DFT results

HSE06 on r2SCAN+rVV10 geometries gives a monolayer of NbOCl2 isostructural with NbOI2 (at +2% strain along the halogen-bridged axis with the other axis held, relaxed from a polar start) (remark: not checked against measurements) an in-plane polarization P_2D of 136 pC/m and a Z_eff per metal atom over its polar displacement of 9.6 e.

HSE06 on r2SCAN+rVV10 geometries predicts that a monolayer of GeS isostructural with SnS (at -2% strain along the zigzag axis with the other axis held, relaxed from a polar start) (remark: not checked against measurements) has an in-plane polarization P_2D of 566 pC/m and a Z_eff per metal atom over its polar displacement of 4.1 e.

HSE06 on r2SCAN+rVV10 geometries predicts that an SnS-type monolayer of SnTe (at -1% biaxial strain, relaxed from a polar start) (remark: not checked against measurements) has an in-plane polarization P_2D of 182 pC/m and a Z_eff per metal atom over its polar displacement of 6.9 e.